DFT results

crystal & symmetry & system & theory & remark & result \\
\hline
gas-phase reaction Si(CH3)3(N(CH3)2) + Si(OH)2(OSiH3)2 → Si(CH3)3(OSi(OH)(OSiH3)2) + HN(CH3)2 & - & second reactant: a molecular model of a geminal silanol; surface modeled: silica & ωB97X-D3(BJ) & - & first reactant's reacting Si–N bond length 1.74 Å; BO_Mayer(Si–N) of the reacting bond in reactant 1 1.07; q(Si) (Hirshfeld, reactant 1) 0.41 e; d(H–O) of the reacting bond in the second reactant 0.96 Å; second-reactant Mayer bond order for the H–O bond that undergoes reaction 0.93 \\
the reaction C2H2* → 2 CH* on Si-terminated tetragonal MoSi2(112) & - & - & harmonic transition-state theory on r2SCAN+rVV10//rev-vdW-DF2 & the same calculation in rev-vdW-DF2 missed its lab check on barriers; the surface itself rearranges & 200 °C forward rate constant, log10(k/s⁻¹) 1.0; 300 °C forward rate constant, log10(k/s⁻¹) 3.1; 400 °C forward rate constant, log10(k/s⁻¹) 4.6; log10 of the backward rate constant in site⁻¹ s⁻¹ at 300 °C and unit coverages -2.7; log₁₀ of the surface reaction probability per collision from the gas phase at 300 °C 0.0 \\
a-In-Ga-O (cation ratio In:Ga = 1:2) & - & Ga atom (neighbours O at 1.86, 1.87, 1.88, 1.94 and 2.35 Å; nearest metal Ga at 3.10 Å; 2.8 Å from the defect) at interstitial H (charge 0; as H on metal; nearest metals Ga at 2.0 Å, Ga at 2.7 Å, Ga at 2.8 Å, Ga at 3.0 Å and Ga at 3.1 Å) & r2SCAN & a learned potential made the glass; this form is never the stable one in HSE06 & s-orbital spin population in the atom's PAW sphere -0.001 electrons; atomic p spin population (PAW sphere) -0.001 electrons; atomic d spin population ρ$_{d}$ within the PAW radius 0.000 electrons \\
baddeleyite-type hafnium(IV) oxide & - & W at an interstitial site (W$_{\mathrm{i}}$), spin-1/2 center with charge +1 and roughly C1 symmetry & PBEsol on HSE06 geometries & - & net spin magnetization summed over all Hf sites 0.10 electrons; net spin magnetization summed over all O sites 0.27 electrons; net spin magnetization summed over all W sites 0.63 electrons \\
trisilylamine adsorbed on bare CoSi2(111), ending in a Si-Co-Si trilayer & - & intact molecule, surface coverage 0.91 nm^-2 & r2SCAN+rVV10 & at best metastable, as a reacted form is lower in r2SCAN+rVV10 & total Bader charge summed over the adsorbate atoms, net of nuclear charge -0.11 e; ΔWF on adsorption -1.03 eV \\
monoclinic zirconium(IV) oxide & - & Pd dopant on a Zr site (PdZr), charge state -2 & r2SCAN & such values missed their lab check, which had only other elements & initial-state Zr 3d core-level shift (CLS, binding-energy scale) from pristine bulk for one atom in the shell 4.1 Å from the defect center, higher in value of the shell's 2 site classes -0.49 eV; Zr 3d E$_{B}$(defective) − E$_{B}$(pristine) in the initial-state picture for an atom 4.6 Å from the defect centre -0.47 eV \\
bare W(110) & - & surface W atom (bonded to 10 W, and to O of the adsorbate; level with the adsorbate-free surface's top heavy atom; one of 2 alike) beside intact adsorbed acetone, coverage 0.88 per nm² & r2SCAN on r2SCAN+rVV10 geometries & - & Bader charge on W in the ground state 0.24 e; Bader charge on W in the core-hole state, including the charge of the hole -0.32 e; max–min spread in initial-state W 4f7/2 chemical shifts among like atoms 0.13 eV \\
gas-phase ion-pair formation e⁻ + SbMe3 → SbMe2⁺ + CH3⁻ + e⁻ & - & - & PBE0-D3(BJ)//ωB97X-D3(BJ) & not checked against measurements & 0 K thermochemical limit for the reaction 10.05 eV \\
the reaction SiI2OC(CH3)(CHC(CH3)(O))* → acac* + SiI2* on Ni/Si-terminated NiSi(111) & - & acac: acetylacetonate & RPBE//rev-vdW-DF2 & not checked against measurements; the surface itself rearranges; a bond is so stretched that an adsorbate may be little more than its pieces & reaction energy with each species adsorbed separately -0.32 eV \\
clean Si(001)-(2×1) with a single substitutional Ge in the top layer, at the nearest equivalent site not directly bonded to the reaction site & - & reaction PH3(g) → PH2* + H* (dissociative adsorption) at the two atoms of one dimer (bare Si and bare Si), 2.36 nm² simulation cell & transition-state theory on r2SCAN+rVV10 & this method missed its lab check on barriers & base-10 logarithm of the per-site rate (s⁻¹, per free site) of barrier crossing from the gas at 1 Torr and 1000 °C 4.5 \\
Ru(0001), with a quarter layer of O in hcp hollows (2×2) & - & C atom (in C3H9Si; bonded to 3 H and Si; one of 3 alike) of reacted SiHMe3 (split into C3H9Si (on O) and H (on Ru)), coverage 0.99 per nm² & r2SCAN ΔSCF on r2SCAN+rVV10 geometries & its lab check passed, but had no case like this; other products may be lower; the hole is probably overscreened in this small cell & binding energy E$_{b}$ of the carbon 1s level with respect to the Fermi energy after calibration to one experimental line 284.15 eV \\
tetragonal (P42/nmc) HfO2 with Gd on 6.25% of the cation sites and compensating vacancies on 1.56% of the O sites & - & clamped to the polar phase's (001) plane at +3% biaxial strain, in its own lowest orientation, one quasi-random Hf30Gd2O63 cell & LDA & not checked against measurements; the tetragonal cell is distorted, and is tetragonal only on average & average high-frequency dielectric constant ε$_{∞}$ 4.93 \\
bare, unpassivated amorphous Al$_{2}$O$_{3}$ & - & Cl atom (bonded to Hf; Cl-Hf 2.36 Å) of intact adsorbed HfCl4, surface coverage 0.90 nm⁻² & PBEsol ΔSCF on r2SCAN+rVV10 geometries & not checked against measurements; one small patch, and a learned potential made the glass; at best metastable, as a reacted form is lower & ΔBE(Cl 2p3/2) vs. Cl bonded to Hf in HfCl$_{4}$(g) -1.44 eV \\
bare Si(100), with buckled dimers (p(2×2)) & - & C atom (bonded to H and 2 O, and to Si of the surface) of intact adsorbed HCOOH, coverage 0.85 per nm² & PBEsol ΔSCF on r2SCAN+rVV10 geometries & at best metastable, as a reacted form is lower & C 1s XPS binding energy referred to the vacuum level of the surface before adsorption and calibrated to a single measured peak 291.44 eV \\
InGaZnO4 & P2/m & Si on Ga's site next to a vacancy of Ga, Ga and Zn ordered in rows, charge -1, spin 1/2, about C1 symmetry, nucleus: Zn with 4 O at 1.97 to 2.00 Å, 2.0 Å from the atom with the most spin & r2SCAN on HSE06 geometries & this charge is never the stable one; the isotropic part lacks core polarization & isotropic part of the zinc-67 hyperfine coupling -16.9 MHz; b(⁶⁷Zn) (hyperfine convention A∥ = a + 2b) -2.14 MHz \\
gas-phase reaction InCl2(StBu) → InCl2(SH) + Me2C=CH2 & - & - & ωB97M(2)//PBE0-D3(BJ) & not checked against measurements & enthalpy of reaction at 298 K 80.9 kJ/mol \\
interstitial H near the interface of pseudomorphic Si$_{0.5}$Ge$_{0.5}$ on Si(001) & - & 1.4 Å into Si from interface 1, 2 Si bonds at q = +1, 1 Si bonds at q = -1 & HSE06 & one site in one model & total spin moment in charge state -1 0.00 μ_B; minimum bond length at the H atom (H–Si bond), charge state -1 1.647 Å; intrinsic atomic orbital (IAO) partial charge of H in charge state -1 -0.23 e \\
aqueous equilibrium [Co(H2O)6]³⁺ + C2H4O7P2⁴⁻ ⇌ [Co(C2H4O7P2)(H2O)3]⁻ + 3 H2O & - & ligand, in any protonation state: 1-hydroxyethane-1,1-diphosphonate & r2SCAN-D4/SMD//B3LYP-D4 with no outer waters & the same calculation in ωB97M-V/SMD missed its lab check; the method's mean absolute error on like measurements is 8.8 log units; a ligand is largely a radical, so the oxidation state is only formal & log10 of the stability constant at 25 °C 56.5 \\
gas-phase reaction YEtCl2 → YCl2 + Et & - & - & CCSD(T)//PBE0-D3(BJ) & not checked against measurements & bond-breaking enthalpy at 298 K 274.4 kJ/mol \\
the reaction Al(CH2CHCH2)I2* → Al(CH2CHCH2)I* + I* on Al/Ni-terminated NiAl(110) & - & - & harmonic transition-state theory on optB88-vdW//rev-vdW-DF2 & the same calculation in rev-vdW-DF2 missed its lab check on barriers; a bond is so stretched that an adsorbate may be little more than its pieces & 200 °C forward rate constant, log10(k/s⁻¹) 10.8; 300 °C forward rate constant, log10(k/s⁻¹) 11.0; 400 °C forward rate constant, log10(k/s⁻¹) 11.2 \\
H$_{2}$O over hydroxylated h-La$_{2}$O$_{3}$(0001) (hexagonal, 10.0 OH per nm²) & - & intact molecule, surface coverage 0.83 nm^-2 & r2SCAN+rVV10 & one of several forms of this termination; the surface is metastable, as it has a lower form & deformation energy of the surface 0.28 eV; adsorbate contribution to the deformation energy 0.28 eV; interaction energy of the strained adsorbate and surface in the distortion/interaction analysis -1.52 eV; nonlocal correlation contribution to the adsorption energy (dispersion) -0.12 eV; change in zero-point energy upon adsorption 0.05 eV; harmonic wavenumber of the highest-frequency adsorbate mode 3856 1/cm \\
O-doped Rh Σ5 (210)[001] symmetric tilt grain boundary (fcc) & - & 1 solute atom per 0.81 nm² & PBEsol & only its sign in r2SCAN was checked against measurements & Rice-Wang ΔW$_{sep}$ per solute, most favorable free-surface site on either side of the fracture (< 0 embrittling) -2.10 eV \\
In-Ga-Zn oxide (amorphous, 2:1:3 metal atomic ratio) & - & metal with a share of the trapped electrons at an O vacancy holding one H (charge -1; with two electrons trapped on metals) & HSE06 ΔSCF on r2SCAN geometries & not checked against measurements; a learned potential made the glass; without the cell's charged background, about 0.2 eV higher per unit of positive charge; some sites may ionize in a larger cell; some sites include a lasting rearrangement of the glass; most sites are probably less stable than at charge +1 & average In 3d chemical shift at 8 indium sites from the mean indium binding energy in the defect-free film -0.23 eV; In 3d XPS binding-energy shift from the element's average in the defect-free film (lowest of 8 sites occupied by In) -0.52 eV; ΔBE(In 3d) relative to the In mean in the defect-free film (max of 8 In sites) 0.09 eV \\
SiH$_{3}$OC(CH$_{3}$)(CHC(CH$_{3}$)(O))* → acac* + SiH$_{3}$* on Co(0001) & - & acac: acetylacetonate & harmonic transition-state theory on optB88-vdW//rev-vdW-DF2 & the same calculation in rev-vdW-DF2 missed its lab check on barriers; the path may rise further; it probably has a faster way to split; only an estimate, as no saddle converged; further bonds break past the saddle & log10 of the backward rate constant in site⁻¹ s⁻¹ at 300 °C and unit coverages -0.6; log₁₀ of the surface reaction probability per collision from the gas phase at 300 °C 0.0 \\